First-principles data

At the r2SCAN level, the V_As–Mg_Ga center in cubic GaAs (charge +2, atom: As with 3 Ga at 2.42 to 2.45 Å and 1 Mg at 2.49 Å, 2.5 Å from the defect) shows a net Bader charge on As in the ground state of -0.99 e and a Δq_Bader(As) relative to the pristine bulk of -0.32 e. At the r2SCAN level, decohesion at a (111) layer of arsenic atoms substituting for silicon in Si (Fd-3m) (7.8 As per nm² or 1 per primitive cell of the plane, neutral cell, cut between atomic planes 2.36 Å apart, with As on the relaxed surface after cleaving) shows an As Bader charge of -0.69 e, a d_min(As-Si) of 2.445 Å, a vertical position of As with respect to the outermost host atom (positive outward) of 1.02 Å and a local magnetic moment on As of 0.00 μB. At the r2SCAN level, the H_i–C_As center in zinc-blende AlAs (charge 0, atom: As with 4 Al at 2.40 to 2.48 Å, 3.5 Å from the defect) shows a net Bader charge on As in the ground state of -1.99 e and a Δq_Bader(As) relative to the pristine bulk of 0.00 e. According to r2SCAN, As on N's site next to interstitial Li in wurtzite GaN (P63mc) (charge +1, atom: As with 4 Ga at 2.26 to 2.28 Å and 1 Li at 2.56 Å, part of the defect) has a net Bader charge on As in the ground state of -0.99 e.